amorphous SiO2 film surface with an areal OH density of 4.1/nm², HfI4 adsorbed, supercell area of 1.45 nm² | r2SCAN+rVV10 (remark: one patch of a glass that a learned potential made; the reference surface relaxed to a lower form; the slab has a lower form) | minimum Hf(molecule)–O(surface) distance: 2.27 Å | Δd_max(Hf–I)/d0 upon adsorption: 6 % | net Bader charge of the adsorbed molecule: -0.02 e
otherwise clean Si(001)-(2×1) surface, band of the Si-Si stretch of SiH bonded to Ge and two Si (mixed with the motion of the slab's own bonds; one mode per cell) at the reacting site after the step SiH2* → SiH* + H* (bridging neighbouring atoms of two dimers in one row (Si and Ge)), simulation cell of 2.4 nm² | PBEsol (remark: the product may have lower forms) | harmonic vibrational frequency: 472 cm-1
Ta(CH3NCH2)(N(CH3)2)4 adsorbed on N-terminated ε-TaN(10-11) | rev-vdW-DF2 (remark: some starts fell apart, so it may be short-lived) | shortest interfacial Ta–N bond, adsorbate Ta to surface N: 2.10 Å | shortest bond from adsorbate Ta to surface Ta: 3.30 Å | shortest interfacial C–Ta bond, adsorbate C to surface Ta: 2.31 Å | shortest interfacial N–Ta bond, adsorbate N to surface Ta: 2.11 Å | shortest interfacial H–Ta bond, adsorbate H to surface Ta: 2.18 Å | longest intra-adsorbate Ta-N bond length: 2.56 Å
amorphous mixed oxide of indium, gallium and zinc in the atomic proportions 1:3:2, O vacancy holding two H (charge +1; as two H on metals; the missing O was bonded to 1 In, 1 Ga and 2 Zn; nearest metals Ga at 1.7 Å, Zn at 1.9 Å, Zn at 2.3 Å, In at 2.8 Å and Zn at 3.5 Å) | HSE06 on r2SCAN geometries (remark: not checked against measurements; a learned potential made the glass; this form is never the stable one in HSE06) | RMS field spread σB of the whole In, Ga and H EPR hyperfine pattern about its center of gravity: 20.2 mT | rms width of the whole ESR spectrum from In, Ga and H hyperfine coupling with the dominant nucleus omitted: 3.6 mT | spin participation number divided by the number of atoms in the cell (N ≈ 170): 0.019
B-Ta2O5 (C2/c), Nb atom occupying a Ta lattice site | G0W0 from r2SCAN + r2SCAN relaxation energies (remark: less sure for a partly filled d or f shell; the host's gap is unsure; not converged with the cell's size; not checked against measurements) | (-/0) level relative to the valence band maximum: 4.50 eV
a-InGaZnO4 model prepared by cooling at 3 K/ps, O atom (neighbours Ga at 1.88 Å (which has 4 O), Ga at 1.94 Å (4 O), Zn at 2.18 Å (4 O), In at 2.31 Å (5 O); 2.68 Å from the defect) at an O vacancy (charge +2; the missing O was bonded to 1 In, 2 Ga and 1 Zn; nearest metals In at 2.2 Å, Zn at 2.4 Å, Ga at 2.5 Å, Ga at 2.8 Å and In at 3.1 Å) | r2SCAN (remark: not checked against measurements; a learned potential made the glass; without the cell's charged background, about 0.2 eV higher per unit of positive charge; with the core hole its sign may differ) | initial-state oxygen 1s core-electron binding energy minus its mean value in the film without defects: 0.60 eV | initial-state O 1s core-level binding energy shift relative to the same atom in the defect-free structure: 0.63 eV
rutile TiO2, H at an interstitial site next to H at an interstitial site, charge 0, spin 1, about C1 symmetry, nucleus: Ti with 6 O at 1.98 to 2.04 Å, with the most spin | r2SCAN on HSE06 geometries (remark: not checked against measurements) | CQ(⁴⁷Ti): 19.0 MHz
amorphous Al2O3 film surface with an areal OH density of 7.2/nm², reaction O-H* + MoO2Cl2 → O-MoO2Cl* + HCl at a full inhibitor layer of 1-octanethiol (bound by OctSH + OH* → C8H17S* + H2O; 4.5 per nm²), less one molecule per cell,, supercell area of 1.11 nm² | r2SCAN+rVV10 (remark: one patch of a glass that a learned potential made; the slab has a lower form) | H–Cl distance between the reacting atoms in the transition state: 1.92 Å | shorter of the two reacting Mo-O distances at the TS: 2.06 Å | transition-state Mo-O distance of the reacting pairs, longer of the two: 2.07 Å | O–H distance between the reacting atoms in the transition state: 1.02 Å | Mo–Cl distance between the reacting atoms in the transition state: 3.42 Å
W5Si3 (I4/mcm), r2SCAN structure | r2SCAN + Boltzmann transport with a constant relaxation time (remark: this method missed its lab check on Hall coefficients for a constant mean free path; a component's sign depends on the scattering that is assumed) | ordinary RH (B ∥ a, B → 0, 295 K): -2.73 ×10⁻¹⁰ m³/C | low-field ordinary Hall coeff. (295 K, B ∥ c, n-type negative): 0.993 ×10⁻¹⁰ m³/C | ordinary RH at 295 K (low-field limit, directional average, negative if electron-like): -1.49 ×10⁻¹⁰ m³/C
zinc-blende GeSi (F-43m), Pt atom occupying a Si lattice site, ordered approximant, zero net defect charge | PBEsol (remark: rough, as its electronic state depends on the k-points; rough, as an atom is too loosely held to be harmonic; the force constants are rough) | on-site IFC of Pt (softest axis): 11.9 eV/Å² | on-site force constant of Pt along the intermediate principal axis: 11.9 eV/Å² | Pt self-force constant along the stiffest principal axis: 17.1 eV/Å²
amorphous In2O3, O atom (bonded to 3 In at 2.08 to 2.29 Å), no defects, quench #2 | r2SCAN (remark: such values missed their lab check; a learned potential made the glass; the sign means little, as η is near 1) | ¹⁷O C_Q: 4.46 MHz | asymmetry parameter of the nuclear quadrupole interaction: 0.97
the aqueous cleavage of the Si-N bond of SiF3-NHSiH3 (a cluster model of silicon nitride) by HF with HCl, 3 further explicit waters, etchant at 1 mol/L, its parts already together, associative path | ωB97M-V/SMD//B3LYP-D4 (remark: this method missed its lab check) | Gibbs energy ΔG of the fourth TS (silicon–nitrogen bond cleavage and hydrogen transfer) relative to the separate reactants at 25 °C: 12.5 kJ/mol | Gibbs free energy change from the separated reactants to the product complex at 25 °C: -62.3 kJ/mol
W substituting for one Ir atom 2.2 Å beneath the stepped Ir(211) surface | rev-vdW-DF2 (remark: this method missed its lab check on pure metals) | E_sub (W replacing Ir, solid W and Ir as references): -1.42 eV | segregation energy ΔE_seg referenced to a like site 4.6 Å beneath the surface (negative values favour this site): -0.34 eV
process WO2I(g) + e⁻ → WO2(g) + I⁺(g) + 2e⁻ | B2GP-PLYP-D3(BJ)//ωB97X-D3(BJ) (remark: not checked against measurements; includes a large, rough spin-orbit shift) | thermochemical threshold Eth(0 K): 13.89 eV
the gas-phase ion-pair formation e⁻ + Ga(OiPr)2 → Ga(OiPr)⁺ + OiPr⁻ + e⁻ | B2GP-PLYP-D3(BJ)//ωB97X-D3(BJ) (remark: not checked against measurements) | thermochemical threshold Eth(0 K): 8.77 eV
MnP-type RhSi with its (010) face coated by a thin layer of melt-quenched TiN, layer coverage 44 nm⁻², mean over 2 configurations, surface supercell area 142 Å² | LAK + Boltzmann transport (remark: the same calculation in r2SCAN missed its lab check on pure metals; a learned potential made the layer; so thin a layer can crystallize, which makes the result depend on the cell) | diffuse scattering fraction 1 - p (0 for specular scattering): 0.795 | current-direction-averaged slope of film resistivity versus inverse thickness per surface, thick-film limit: 161.26 μΩ cm nm | resistivity increase due to surface scattering times film thickness, per surface, for thick films carrying current along [100]: 289.07 μΩ cm nm | resistivity increase due to surface scattering times film thickness, per surface, for thick films carrying current along [001]: 34.20 μΩ cm nm
bare Ru(0001), reaction MoCl5 → MoCl4* + Cl* at a full inhibitor layer of pyridine (bound by pyridine → pyridine*; 2.5 per nm²), less one molecule per cell,, 1.57 nm² cell, gas at 10 Pa | transition-state theory on optB88-vdW//r2SCAN+rVV10 (remark: not checked against measurements; with estimated vibrations) | Arrhenius activation energy for reaction from the adsorbed state (400 °C): 0.17 eV | log10 of the forward rate constant from the adsorbed state (s⁻¹) at 400 °C: 12.0 | common logarithm of the rate coefficient for the reverse process (per second) at 400 °C: 9.7 | log₁₀ of the forward reaction rate per surface site (s⁻¹) at 400 °C, back reaction ignored: 4.1
shorted parallel-plate capacitor made of (0001)-oriented WZ ZnO and (111)-oriented, nitrogen-terminated NbN electrodes, NaCl-type NbN strained onto a film of 8 cation planes, sharp-interface monodomain model, first plane at the tail of the polarization vector | r2SCAN+rVV10 (remark: not checked against measurements; an electrode reconstructed) | cation ⟨q_Bader⟩ in cation layer 1: 1.26 e | cation ⟨q_Bader⟩ in cation layer 2: 1.26 e | cation ⟨q_Bader⟩ in cation layer 3: 1.27 e | cation ⟨q_Bader⟩ in cation layer 4: 1.27 e | cation ⟨q_Bader⟩ in cation layer 5: 1.27 e | cation ⟨q_Bader⟩ in cation layer 6: 1.27 e
monoclinic HfO2 (P21/c), Co on Hf's site, charge +2, spin 3/2, about C1 symmetry, nucleus: O with 1 Co at 1.97 Å and 2 Hf at 2.30 to 2.44 Å, 1.97 Å from the atom with the most spin | r2SCAN on HSE06 geometries (remark: a lower, rearranged state exists; the ground state is unsure) | quadrupolar coupling constant χ of oxygen-17: -10.2 MHz | spin-up minus spin-down electron count in the atom's Voronoi cell: 0.797 electrons
aqueous Si–Si hydrolysis of the silicon model cluster Si(SiH3)2(OH)–SiH3, microsolvated by 4 additional waters, in pure water, associative channel | ωB97M-V/C-PCM//B3LYP-D4 (remark: this method missed its lab check; the change with temperature is unreliable) | decadic logarithm of the Eyring–Polanyi rate per bond in s⁻¹ at 80 °C in neat water: -5.4 | decadic logarithm of the Eyring–Polanyi rate per bond in s⁻¹ at 160 °C in neat water: -3.7
oxygen interstitial (O_i) in amorphous In-Zn oxide with In:Zn = 1:3, at a site where it rests at charge 0 as a peroxide ion, with O bonded to Zn at 2.07 Å, In at 2.28 Å, In at 2.41 Å, and O bonded to Zn at 2.05 Å, Zn at 2.10 Å, In at 2.22 Å | DD-PBE0 (remark: a learned potential made the glass; not checked against measurements, and a related check on crystals missed; a single hole may be bound too weakly; one site in one model) | (2-/-) level's depth below the conduction band minimum: 1.10 eV | (2-/-) level relative to the valence band maximum: 1.58 eV
a free-standing (001) film of 6 cation layers cut from polar orthorhombic (Pca21) Hf0.5Zr0.5O2, polar axis c, Hf and Zr in alternate planes, 1×2 cell, with 1 × (F⁻ added on the positive face and O replaced by F on the negative face) per 53 Å² cell | HSE06 on r2SCAN+rVV10 geometries (remark: not checked against measurements; includes the effect of the field from its faces' net charge; rough, as the bare film leaves this phase) | surface charge-pair formation energy E_f with respect to the clean film (per pair, HF in, H2O out, favorable if negative): -0.532 eV
the (-121) twin boundary in monoclinic ZrO2 | r2SCAN (remark: not checked against measurements) | ideal brittle fracture energy of the perfect lattice on the GB planes: 3.57 J/m²
amorphous Si3N4 with 4.3 NH2 and 4.3 NH per nm², reaction [C5H7O2]* + Hf(MeCp)2Me2 → Me* + [C5H7O2]Hf(MeCp)2Me (Hf(MeCp)2Me2 = dimethylbis(methylcyclopentadienyl)hafnium) at a full inhibitor layer of acetylacetone (enol) (bound by Hacac + NH2* → C5H7O2* + NH3; 3.4 per nm²), less one molecule per cell,, 1.16 nm² cell, gas at 10 Pa | transition-state theory on HSE06-D3(BJ)//r2SCAN+rVV10 (remark: not checked against measurements; from a constrained structure, not a true saddle; its edge-sharing tetrahedra may be unusually reactive; one patch of a glass that a learned potential made; the slab has a lower form; with estimated vibrations) | log10 of the forward rate constant from the adsorbed state (s⁻¹) at 250 °C: -30.7